{"formula": "fluorinated monoclinic HfO2(-111), with 18.3 F per nm²", "case": "C atom (bonded to O and Co; C-O 1.18 Å, C-Co 1.67 Å) of intact adsorbed CoCp(CO)2, coverage 0.76 per nm²", "xc": "r2SCAN+rVV10", "remark": "the surface is metastable, as it has a lower form; a bond of the surface opens", "height along the surface normal, measured from the adsorbate-free slab's topmost heavy atom [angstrom]": 1.0}